Relaxed structures from a DFT study of interstitial H near the interface of SiO2 on the polar faces of 4H-SiC (model 3)

They can include metastable forms and reference structures, such as a clean host or a free molecule. Learned potentials proposed many of the starting structures, and made any amorphous part.

A periodic cell (C91H9O62Si119, charge +1), relaxed in r2SCAN:
281
Lattice="11.0972 0 0 -0.4268 11.089 0 -0.2774 0.1456 26.3739" pbc="T T T"
Si 9.804 1.214 0.289
C 10.154 3.042 0.491
C 0.076 0.023 0.62
C 7.996 0.794 0.581
C 7.132 3.763 0.637
C 4.121 4.494 0.59
C 3.269 7.484 0.577
C 5.038 1.525 0.698
C 1.981 2.177 0.723
C 1.152 5.215 0.727
C 6.312 6.712 0.736
C 5.508 9.657 0.65
C 9.303 5.961 0.767
C 0.334 8.172 0.781
C 8.509 8.99 0.809
C 2.429 10.404 0.845
Si 3.728 2.757 1.236
Si 6.744 2.046 1.307
Si 0.729 3.479 1.286
Si 8.85 4.222 1.27
Si 5.846 4.985 1.286
Si 2.865 5.737 1.259
Si 8.03 7.199 1.328
Si 5.01 7.941 1.284
Si 4.197 10.888 1.295
Si -0.102 6.451 1.36
Si 2.03 8.65 1.377
Si 10.227 9.442 1.389
Si 7.178 10.187 1.356
Si 1.611 0.559 1.592
H 9.748 1.294 2.305
C 6.736 2.023 3.189
C 3.725 2.759 3.155
C 0.74 3.483 3.189
C 8.864 4.221 3.174
C 5.863 4.978 3.174
C 2.886 5.728 3.166
C -0.095 6.455 3.238
C 8.021 7.217 3.209
C 5.011 7.943 3.18
C 7.169 10.173 3.224
C 4.176 10.888 3.197
C 2.04 8.664 3.256
C 10.179 9.436 3.263
C 1.607 0.54 3.382
C 9.727 1.286 3.391
Si 5.438 3.257 3.815
Si 2.457 4 3.814
Si 10.568 4.729 3.845
Si 7.583 5.472 3.817
Si 4.587 6.214 3.822
Si 6.724 8.431 3.838
Si 6.305 0.301 3.853
Si 3.345 1.045 3.878
Si 0.339 1.8 3.946
Si 8.422 2.531 3.88
Si 1.613 6.941 3.869
Si 9.731 7.694 3.869
Si 3.746 9.166 3.861
Si 0.77 9.885 3.943
Si 8.875 10.63 3.909
C 6.307 0.294 5.741
C 5.444 3.253 5.712
C 2.461 3.998 5.718
C 10.575 4.732 5.741
C 7.585 5.472 5.715
C 4.592 6.214 5.717
C 6.725 8.428 5.731
C 3.33 1.04 5.762
C 0.336 1.788 5.807
C 8.431 2.52 5.759
C 1.615 6.948 5.757
C 9.726 7.694 5.758
C 3.744 9.17 5.751
C 0.763 9.901 5.813
C 8.87 10.636 5.784
Si 5.872 4.982 6.346
Si 1.619 0.548 6.421
Si 9.717 1.283 6.399
Si 6.721 2.022 6.366
Si 3.742 2.771 6.367
Si 0.764 3.516 6.397
Si 8.868 4.247 6.368
Si 2.892 5.718 6.373
Si -0.091 6.461 6.387
Si 8.013 7.199 6.364
Si 5.018 7.933 6.372
Si 2.045 8.667 6.413
Si 10.149 9.408 6.425
Si 7.157 10.143 6.385
Si 4.175 10.891 6.386
C 6.722 2.016 8.24
C 3.737 2.769 8.247
C 8.877 4.249 8.243
C 5.869 4.983 8.231
C 8.019 7.2 8.247
C 1.612 0.549 8.306
C 9.72 1.277 8.267
C 0.766 3.514 8.279
C 2.888 5.72 8.262
C -0.086 6.472 8.276
C 5.016 7.93 8.258
C 2.04 8.671 8.299
C 10.151 9.414 8.309
C 7.159 10.136 8.265
C 4.167 10.889 8.265
Si 7.16 3.751 8.844
Si 10.994 0.053 8.943
Si 8.011 0.779 8.875
Si 5.006 1.533 8.882
Si 2.046 2.281 8.928
Si 10.151 3.003 8.886
Si 4.158 4.486 8.891
Si 1.186 5.238 8.92
Si 9.304 5.979 8.889
Si 6.313 6.709 8.873
Si 3.312 7.434 8.927
Si 8.447 8.911 8.929
Si 5.447 9.653 8.894
Si 2.464 10.397 8.928
Si 0.335 8.191 8.954
C 8.005 0.767 10.744
C 7.164 3.752 10.705
C -0.11 0.062 10.85
C 4.997 1.532 10.763
C 2.048 2.286 10.833
C 10.152 2.991 10.762
C 4.15 4.487 10.784
C 1.18 5.24 10.817
C 9.321 5.982 10.772
C 6.322 6.712 10.75
C 3.303 7.43 10.835
C 8.458 8.902 10.841
C 5.445 9.647 10.777
C 2.46 10.403 10.82
C 0.341 8.207 10.872
Si 6.724 2.019 11.296
Si 8.883 4.245 11.321
Si 5.878 4.983 11.317
Si 9.67 1.29 11.44
Si 0.743 3.514 11.422
Si 8.027 7.157 11.447
Si 5.027 7.916 11.402
Si 7.157 10.135 11.401
Si 4.176 10.889 11.405
Si 1.611 0.557 11.451
Si 3.764 2.778 11.478
Si 2.876 5.7 11.483
Si -0.083 6.477 11.474
Si 2.054 8.694 11.503
Si 10.153 9.435 11.527
C 6.72 1.999 13.106
C 8.909 4.256 13.142
C 5.86 4.988 13.133
C 1.611 0.59 13.333
C 0.713 3.519 13.301
C 5.032 7.882 13.275
C 7.144 10.111 13.276
C 4.196 10.885 13.289
C 9.617 1.3 13.364
C 2.869 5.678 13.442
C -0.059 6.488 13.393
C 8.031 7.112 13.374
C 2.085 8.722 13.438
C 3.796 2.784 13.457
C 10.159 9.461 13.489
Si 6.329 0.336 13.791
Si 3.366 1.027 13.929
Si 0.244 1.797 13.855
Si 8.288 2.656 13.873
Si 5.652 3.303 13.903
Si 10.518 4.76 13.896
Si 7.54 5.268 13.894
Si 4.635 6.14 13.874
Si 6.744 8.353 13.858
Si 1.654 6.996 14.045
Si 9.72 7.684 14.029
Si 3.859 9.162 13.977
Si 8.783 10.661 14.013
Si 2.393 3.917 14.053
Si 0.812 9.994 14.079
C 7.168 3.732 15.122
O 6.458 0.56 15.409
O 0.097 1.868 15.468
O 10.216 4.824 15.527
O 4.849 5.935 15.487
H 9.706 7.65 15.512
O 6.705 8.248 15.484
O 3.43 0.85 15.552
O 4.226 9.141 15.611
O 2.055 3.641 15.688
O 1.776 7.192 15.684
O 1.021 10.244 15.726
O 8.464 10.675 15.65
H 7.174 3.728 16.207
Si 1.021 2.648 16.535
Si 5.548 8.738 16.508
Si 7.116 11.093 16.472
Si 2.406 0.17 16.603
Si 10.515 4.878 17.111
Si 4.705 6.038 17.084
Si 1.863 6.753 17.239
O 6.298 9.944 17.297
O 1.712 1.447 17.352
O 7.926 1.173 17.507
O 0.011 3.429 17.53
O 0.579 5.881 17.519
O 3.172 5.863 17.507
O 5.208 7.524 17.522
O 5.507 4.848 17.809
O 2.735 10.531 17.819
O 9.315 5.477 18.031
O 1.831 7.856 18.425
Si 7.598 1.647 18.99
O 7.029 3.156 19.033
Si 5.72 4.09 19.215
Si 9.618 6.279 19.432
O 10.494 7.661 19.411
Si 2.572 10.53 19.427
O 6.536 0.661 19.735
O 4.463 3.165 19.651
Si 0.896 8.228 19.706
O 1.139 9.84 19.828
O 8.977 1.601 19.852
O 3.814 9.61 19.941
O 8.167 6.689 19.995
O 3.059 0.931 20.078
O 5.981 5.208 20.354
O 10.413 5.203 20.374
O 5.865 7.869 20.507
Si 3.838 2.171 20.776
Si 6.765 6.555 20.771
Si 4.754 8.914 21.05
O 1.327 7.642 21.171
Si 6.257 0.575 21.338
Si 8.983 1.771 21.447
O 5.014 1.533 21.702
O 2.903 3.031 21.771
O 9.26 3.299 21.84
Si 10.322 4.522 21.829
O 5.554 10.134 21.788
O 3.798 8.085 22.049
O 7.583 1.198 22.064
O 2.711 5.679 22.093
O 10.12 0.88 22.173
Si 2.429 7.265 22.291
O 0.64 4.066 22.445
O 7.118 6.405 22.354
Si 2.245 4.226 22.625
O 9.681 5.607 22.824
O 8.641 9.841 23.318
Si 8.267 6.051 23.414
Si 9.526 11.17 23.538
O 1.982 7.592 23.859
O -0.081 11.007 24.105
O 2.67 4.177 24.211
O 8.69 7.372 24.236
Si 8.032 8.8 24.41
O 7.75 4.987 24.501
O 6.436 8.629 24.511
O 7.148 2.474 24.566
O 5.258 4.13 24.582
O 5.9 11.1 24.563
O 4.054 6.396 24.742
O 3.942 9.092 24.66
O 9.128 0.939 24.765
Si 3.142 7.719 25.037
Si 7.435 1.023 25.138
Si 3.89 4.815 25.091
Si 6.745 3.918 25.155
Si 5.35 9.665 25.168
Si 0.982 0.332 25.519
O 1.448 1.922 25.669
H 9.993 3.586 25.843
O 8.517 9.471 25.787
O 1.865 10.484 25.759
H 4.749 1.657 25.972
H 0.829 5.375 26.001
H 6.05 6.856 26.015
H 9.07 6.139 26.052
H 0.06 8.324 26.057

A periodic cell (C91H9O62Si119, net moment 1 μB), relaxed in r2SCAN:
281
Lattice="11.0972 0 0 -0.4268 11.089 0 -0.2774 0.1456 26.3739" pbc="T T T"
C 8.005 0.804 0.643
C 4.121 4.498 0.599
C 3.272 7.484 0.581
C 0.062 0.054 0.719
C 5.022 1.529 0.694
C 1.963 2.188 0.746
C 10.126 3.004 0.723
C 7.131 3.767 0.667
C 1.153 5.217 0.737
C 5.499 9.646 0.664
C 9.299 5.961 0.785
C 6.309 6.71 0.751
C 0.336 8.167 0.783
C 8.503 8.959 0.784
C 2.419 10.409 0.832
Si 3.714 2.755 1.232
Si 9.766 1.242 1.27
Si 6.729 2.033 1.3
Si 0.723 3.494 1.328
Si 8.848 4.235 1.314
Si 5.846 4.981 1.298
Si 2.863 5.739 1.258
Si 8.025 7.185 1.34
Si 5.008 7.943 1.291
Si 4.187 10.886 1.277
Si -0.103 6.453 1.361
Si 2.03 8.658 1.367
Si 10.239 9.451 1.405
Si 7.164 10.19 1.358
Si 1.63 0.545 1.609
H 8.904 10.597 1.892
C 9.734 1.296 3.212
C 6.726 2.022 3.192
C 3.723 2.762 3.162
C 0.749 3.498 3.223
C 8.853 4.238 3.209
C 5.859 4.98 3.188
C 2.884 5.73 3.172
C -0.096 6.455 3.245
C 8.017 7.217 3.222
C 5.009 7.939 3.19
C 7.147 10.158 3.242
C 4.167 10.889 3.194
C 2.043 8.664 3.255
C 10.194 9.41 3.292
C 1.614 0.542 3.402
Si 6.296 0.3 3.847
Si 8.437 2.514 3.836
Si 5.437 3.256 3.816
Si 2.459 4.001 3.823
Si 7.576 5.474 3.832
Si 4.582 6.214 3.826
Si 6.719 8.429 3.845
Si 3.343 1.048 3.881
Si 0.316 1.796 3.905
Si 10.566 4.733 3.855
Si 1.611 6.943 3.866
Si 9.73 7.689 3.878
Si 3.745 9.168 3.856
Si 0.776 9.884 3.945
Si 8.881 10.652 3.856
C 6.301 0.294 5.74
C 8.436 2.511 5.735
C 5.443 3.255 5.717
C 2.463 3.999 5.73
C 7.578 5.474 5.73
C 4.587 6.215 5.725
C 6.723 8.425 5.74
C 3.33 1.044 5.769
C 0.324 1.786 5.786
C 10.573 4.737 5.751
C 1.612 6.949 5.761
C 9.72 7.691 5.769
C 3.742 9.172 5.753
C 0.765 9.9 5.818
C 8.87 10.645 5.759
Si 5.867 4.983 6.348
Si 1.613 0.552 6.406
Si 9.714 1.281 6.381
Si 6.724 2.021 6.351
Si 3.742 2.773 6.368
Si 0.759 3.512 6.385
Si 8.864 4.242 6.357
Si 2.888 5.719 6.374
Si -0.094 6.462 6.388
Si 8.008 7.198 6.368
Si 5.015 7.934 6.37
Si 2.043 8.667 6.41
Si 10.144 9.414 6.409
Si 7.159 10.147 6.368
Si 4.173 10.893 6.383
C 6.722 2.017 8.234
C 8.873 4.246 8.24
C 5.864 4.983 8.236
C 1.607 0.552 8.3
C 9.718 1.278 8.259
C 3.735 2.77 8.251
C 0.763 3.512 8.275
C 2.885 5.722 8.267
C -0.089 6.472 8.28
C 8.015 7.2 8.253
C 5.011 7.931 8.261
C 2.037 8.672 8.3
C 10.146 9.417 8.303
C 7.158 10.138 8.258
C 4.164 10.889 8.266
Si 7.157 3.751 8.839
Si 10.99 0.055 8.933
Si 8.009 0.78 8.865
Si 5.005 1.534 8.875
Si 2.042 2.281 8.922
Si 10.148 3.001 8.878
Si 4.154 4.487 8.89
Si 1.182 5.237 8.916
Si 9.3 5.977 8.885
Si 6.309 6.71 8.872
Si 3.308 7.436 8.925
Si 0.331 8.194 8.948
Si 8.444 8.914 8.922
Si 5.446 9.655 8.887
Si 2.459 10.4 8.92
C 8.002 0.768 10.739
C 7.161 3.753 10.703
C -0.114 0.063 10.845
C 4.994 1.533 10.76
C 2.045 2.287 10.831
C 10.148 2.991 10.758
C 4.146 4.488 10.785
C 1.176 5.241 10.817
C 9.318 5.982 10.771
C 6.317 6.713 10.751
C 3.299 7.432 10.837
C 8.455 8.904 10.838
C 5.443 9.648 10.773
C 2.455 10.405 10.816
C 0.336 8.209 10.87
Si 6.722 2.02 11.29
Si 8.879 4.245 11.317
Si 5.874 4.984 11.314
Si 1.606 0.558 11.445
Si 9.666 1.291 11.432
Si 0.739 3.515 11.418
Si 8.023 7.158 11.443
Si 5.023 7.918 11.398
Si 7.154 10.137 11.393
Si 4.171 10.89 11.397
Si 3.761 2.779 11.473
Si 2.872 5.701 11.481
Si -0.086 6.478 11.47
Si 2.049 8.696 11.498
Si 10.149 9.436 11.521
C 6.716 2 13.101
C 8.905 4.257 13.139
C 5.856 4.989 13.131
C 1.606 0.591 13.329
C 0.709 3.521 13.299
C 5.028 7.885 13.272
C 7.14 10.113 13.269
C 4.19 10.886 13.281
C 9.613 1.302 13.359
C 2.865 5.68 13.443
C -0.063 6.49 13.391
C 8.027 7.113 13.372
C 2.081 8.725 13.436
C 3.792 2.784 13.455
C 10.154 9.463 13.487
Si 6.322 0.336 13.779
Si 3.361 1.028 13.924
Si 0.239 1.798 13.85
Si 8.284 2.656 13.868
Si 5.648 3.303 13.899
Si 10.513 4.762 13.894
Si 7.537 5.268 13.89
Si 4.633 6.143 13.871
Si 6.74 8.355 13.854
Si 2.388 3.918 14.05
Si 1.651 6.999 14.043
Si 9.716 7.686 14.025
Si 3.854 9.164 13.971
Si 8.777 10.664 14.007
Si 0.807 9.996 14.076
C 7.164 3.731 15.118
O 6.441 0.555 15.396
O 3.424 0.849 15.549
O 0.091 1.868 15.464
O 10.209 4.827 15.525
O 4.853 5.943 15.484
H 9.702 7.653 15.508
O 6.701 8.256 15.48
O 4.222 9.148 15.606
O 8.455 10.681 15.642
O 2.049 3.64 15.685
O 1.774 7.198 15.681
O 1.015 10.246 15.723
H 7.17 3.725 16.204
Si 1.014 2.649 16.531
Si 5.544 8.748 16.504
Si 7.105 11.104 16.46
Si 2.401 0.17 16.602
Si 10.51 4.882 17.111
Si 4.708 6.047 17.081
Si 1.863 6.754 17.236
O 1.706 1.448 17.348
O 6.295 9.953 17.291
O 7.904 1.205 17.469
O 0.002 3.429 17.524
O 0.585 5.875 17.51
O 3.173 5.865 17.498
O 5.202 7.535 17.518
O 5.514 4.864 17.807
O 2.731 10.532 17.816
O 9.318 5.489 18.031
O 1.833 7.854 18.422
Si 7.601 1.666 18.966
O 7.04 3.179 19.02
Si 5.727 4.102 19.214
Si 9.629 6.267 19.449
O 10.51 7.647 19.427
Si 2.586 10.53 19.429
O 4.469 3.171 19.634
O 6.53 0.678 19.693
Si 0.913 8.219 19.719
O 8.998 1.605 19.784
O 1.159 9.831 19.837
O 3.836 9.614 19.924
O 8.18 6.675 20.019
O 3.07 0.936 20.069
O 5.982 5.216 20.355
O 10.426 5.171 20.358
O 5.885 7.873 20.507
Si 3.85 2.178 20.767
Si 6.774 6.555 20.793
Si 4.781 8.93 21.044
O 1.36 7.624 21.17
Si 6.281 0.596 21.307
Si 9.054 1.692 21.391
O 5.031 1.543 21.681
O 2.922 3.044 21.76
O 9.404 3.192 21.832
Si 10.355 4.493 21.822
O 5.583 10.155 21.761
O 10.136 0.669 22.003
O 7.609 1.226 21.988
O 3.82 8.117 22.048
O 2.789 5.693 22.09
Si 2.469 7.271 22.297
O 0.69 4.132 22.449
O 7.107 6.4 22.375
Si 2.293 4.248 22.628
O 9.645 5.568 22.776
O 8.757 9.642 23.252
Si 8.257 6.006 23.43
Si 9.513 11.067 23.443
O 2.014 7.594 23.857
O -0.112 11.034 24.104
O 2.703 4.189 24.21
O 8.673 7.286 24.306
Si 8.064 8.749 24.409
O 9.028 0.825 24.464
O 7.767 4.926 24.498
O 6.46 8.634 24.517
O 7.15 2.445 24.632
O 5.277 4.133 24.601
O 5.948 11.115 24.65
O 3.963 9.108 24.672
O 4.079 6.406 24.752
Si 3.168 7.731 25.046
Si 3.916 4.823 25.105
Si 7.582 1.005 25.17
Si 6.758 3.883 25.187
Si 5.381 9.683 25.183
Si 0.85 0.4 25.55
O 1.385 1.975 25.693
O 8.552 9.431 25.79
O 1.768 10.549 25.776
H 4.75 1.657 25.969
H 9.881 3.172 25.998
H 0.822 5.358 26.012
H 6.054 6.853 26.03
H 9.055 6.122 26.07
H 0.058 8.327 26.059

A periodic cell (C91H9O62Si119, charge +1), relaxed in HSE06:
281
Lattice="11.0972 0 0 -0.4268 11.089 0 -0.2774 0.1456 26.3739" pbc="T T T"
Si 9.802 1.211 0.302
C 10.153 3.038 0.509
C 0.076 0.021 0.636
C 7.996 0.79 0.602
C 4.117 4.488 0.602
C 3.269 7.479 0.589
C 5.038 1.522 0.716
C 1.979 2.172 0.733
C 7.132 3.76 0.652
C 1.151 5.21 0.743
C 5.508 9.654 0.67
C 9.301 5.958 0.781
C 6.311 6.709 0.754
C 0.335 8.168 0.797
C 8.511 8.983 0.818
C 2.426 10.402 0.85
Si 6.743 2.043 1.324
Si 3.725 2.752 1.253
Si 0.729 3.474 1.305
Si 8.85 4.219 1.286
Si 5.843 4.981 1.299
Si 2.864 5.733 1.272
Si 8.029 7.196 1.348
Si 5.008 7.937 1.3
Si 4.195 10.884 1.312
Si -0.102 6.448 1.375
Si 2.031 8.648 1.389
Si 10.228 9.438 1.404
Si 7.179 10.181 1.37
Si 1.613 0.555 1.608
H 9.752 1.296 2.316
C 6.737 2.021 3.203
C 3.724 2.756 3.167
C 0.741 3.48 3.203
C 8.864 4.218 3.186
C 5.862 4.975 3.185
C 2.886 5.726 3.176
C 8.021 7.214 3.225
C 5.011 7.94 3.192
C 7.171 10.169 3.236
C 4.176 10.885 3.209
C -0.095 6.453 3.25
C 2.042 8.662 3.266
C 10.18 9.434 3.275
C 1.608 0.537 3.397
C 9.728 1.284 3.4
Si 5.437 3.254 3.825
Si 2.457 3.998 3.823
Si 7.583 5.469 3.826
Si 4.587 6.211 3.831
Si 6.724 8.429 3.848
Si 6.306 0.298 3.862
Si 3.346 1.042 3.888
Si 8.423 2.528 3.89
Si 10.568 4.726 3.855
Si 1.614 6.938 3.877
Si 9.731 7.692 3.878
Si 3.746 9.163 3.87
Si 8.876 10.628 3.919
Si 0.339 1.798 3.957
Si 0.771 9.881 3.953
C 6.308 0.292 5.746
C 5.445 3.251 5.717
C 2.462 3.996 5.724
C 10.577 4.731 5.747
C 7.586 5.47 5.721
C 4.593 6.212 5.723
C 6.726 8.425 5.737
C 3.331 1.038 5.768
C 0.338 1.786 5.814
C 8.433 2.518 5.765
C 1.617 6.947 5.762
C 9.727 7.693 5.763
C 3.745 9.168 5.757
C 0.765 9.899 5.82
C 8.871 10.634 5.79
Si 5.872 4.98 6.348
Si 1.621 0.546 6.424
Si 9.718 1.281 6.401
Si 6.722 2.02 6.368
Si 3.743 2.77 6.37
Si 0.766 3.515 6.4
Si 8.869 4.246 6.371
Si 2.893 5.717 6.376
Si -0.09 6.459 6.389
Si 8.014 7.197 6.365
Si 5.019 7.931 6.374
Si 2.046 8.665 6.416
Si 10.151 9.406 6.429
Si 7.158 10.141 6.387
Si 4.177 10.889 6.389
C 6.723 2.014 8.24
C 3.738 2.768 8.246
C 8.879 4.248 8.242
C 5.87 4.981 8.229
C 8.021 7.199 8.245
C 1.614 0.548 8.307
C 9.723 1.276 8.266
C 0.769 3.513 8.279
C 2.89 5.719 8.261
C -0.083 6.471 8.275
C 5.017 7.929 8.257
C 2.042 8.67 8.299
C 10.153 9.413 8.309
C 7.161 10.134 8.264
C 4.168 10.887 8.265
Si 7.162 3.75 8.838
Si 10.996 0.052 8.941
Si 8.013 0.777 8.87
Si 5.007 1.532 8.878
Si 2.048 2.28 8.926
Si 10.153 3.001 8.882
Si 4.159 4.485 8.887
Si 1.188 5.237 8.917
Si 9.307 5.978 8.884
Si 6.316 6.708 8.867
Si 3.314 7.433 8.925
Si 8.449 8.909 8.927
Si 5.449 9.652 8.891
Si 2.466 10.396 8.926
Si 0.338 8.19 8.952
C 8.009 0.765 10.736
C 7.168 3.751 10.696
C 6.325 6.711 10.74
C -0.108 0.062 10.844
C 4.998 1.531 10.756
C 2.052 2.287 10.827
C 10.155 2.989 10.754
C 4.151 4.486 10.776
C 1.183 5.24 10.811
C 9.326 5.982 10.763
C 3.305 7.429 10.829
C 8.462 8.9 10.834
C 5.448 9.646 10.77
C 2.463 10.402 10.815
C 0.344 8.207 10.866
Si 6.727 2.018 11.281
Si 8.887 4.245 11.307
Si 5.88 4.982 11.301
Si 1.613 0.557 11.441
Si 9.672 1.29 11.431
Si 0.745 3.514 11.412
Si 8.03 7.154 11.436
Si 5.03 7.914 11.389
Si 7.16 10.134 11.389
Si 4.179 10.888 11.397
Si 3.767 2.777 11.471
Si 2.878 5.699 11.476
Si -0.08 6.476 11.465
Si 2.058 8.693 11.496
Si 10.156 9.434 11.518
C 6.722 1.997 13.087
C 8.915 4.256 13.126
C 5.862 4.988 13.113
C 1.614 0.593 13.32
C 0.716 3.521 13.288
C 5.036 7.879 13.26
C 7.148 10.108 13.261
C 4.201 10.884 13.278
C 9.616 1.303 13.353
C 3.803 2.784 13.445
C 2.87 5.678 13.43
C -0.054 6.49 13.38
C 8.035 7.105 13.356
C 2.091 8.724 13.428
C 10.163 9.462 13.473
Si 6.336 0.335 13.776
Si 0.246 1.799 13.838
Si 6.749 8.349 13.837
Si 3.369 1.026 13.916
Si 8.288 2.658 13.851
Si 5.657 3.303 13.88
Si 10.52 4.763 13.884
Si 7.543 5.264 13.87
Si 4.639 6.137 13.857
Si 2.396 3.916 14.036
Si 1.657 6.999 14.034
Si 9.721 7.685 14.009
Si 3.866 9.16 13.962
Si 8.786 10.661 13.996
Si 0.815 9.996 14.065
C 7.17 3.733 15.092
O 6.476 0.563 15.391
O 0.097 1.875 15.448
O 3.43 0.846 15.538
O 10.217 4.835 15.514
O 4.854 5.927 15.467
H 9.702 7.656 15.491
O 6.719 8.241 15.46
O 4.243 9.134 15.591
O 8.473 10.671 15.63
O 2.056 3.64 15.666
O 1.775 7.198 15.671
O 1.021 10.251 15.708
H 7.172 3.729 16.176
Si 1.021 2.654 16.511
Si 5.564 8.728 16.482
Si 7.127 11.086 16.452
Si 2.401 0.175 16.587
Si 10.522 4.887 17.097
Si 4.712 6.034 17.061
Si 1.866 6.763 17.226
O 1.71 1.454 17.328
O 6.311 9.934 17.268
O 7.936 1.157 17.495
O 0.016 3.438 17.507
O 0.588 5.885 17.504
O 3.179 5.882 17.488
O 5.23 7.514 17.494
O 5.499 4.837 17.787
O 2.72 10.54 17.811
O 9.331 5.485 18.026
O 1.829 7.855 18.421
Si 7.604 1.638 18.974
O 7.029 3.144 19.004
Si 5.726 4.083 19.192
Si 9.62 6.292 19.427
O 10.501 7.667 19.41
Si 2.57 10.537 19.418
O 4.471 3.167 19.643
O 6.539 0.66 19.719
Si 0.903 8.23 19.705
O 8.978 1.586 19.842
O 1.145 9.84 19.826
O 3.814 9.62 19.93
O 8.166 6.713 19.971
O 3.055 0.939 20.066
O 6.002 5.207 20.319
O 10.397 5.223 20.385
O 5.857 7.861 20.508
Si 3.838 2.175 20.762
Si 6.771 6.555 20.751
Si 4.754 8.92 21.037
O 1.335 7.647 21.169
Si 6.258 0.578 21.317
Si 8.985 1.759 21.435
O 5.01 1.528 21.681
O 2.914 3.044 21.759
O 9.285 3.283 21.815
Si 10.327 4.518 21.827
O 5.561 10.138 21.765
O 7.576 1.209 22.044
O 3.795 8.105 22.043
O 2.72 5.691 22.097
O 10.103 0.867 22.185
O 7.131 6.381 22.328
Si 2.436 7.275 22.291
O 0.654 4.077 22.427
Si 2.256 4.235 22.616
O 9.676 5.567 22.85
O 8.65 9.84 23.349
Si 8.259 6.036 23.41
Si 9.524 11.173 23.558
O 1.998 7.596 23.862
O -0.08 11.03 24.121
O 2.675 4.178 24.203
O 8.681 7.364 24.217
Si 8.038 8.791 24.426
O 7.724 4.992 24.506
O 6.443 8.632 24.534
O 7.151 2.47 24.587
O 5.25 4.113 24.604
O 5.902 11.096 24.587
O 3.952 9.085 24.68
O 9.125 0.934 24.793
O 4.053 6.387 24.76
Si 3.149 7.713 25.047
Si 3.886 4.806 25.101
Si 7.431 1.021 25.162
Si 6.739 3.913 25.17
Si 5.355 9.662 25.19
Si 0.981 0.339 25.538
O 1.448 1.923 25.702
O 8.527 9.438 25.811
O 1.863 10.494 25.784
H 9.994 3.583 25.863
H 4.749 1.654 25.991
H 0.827 5.368 26.019
H 6.05 6.854 26.034
H 9.062 6.14 26.066
H 0.061 8.32 26.074
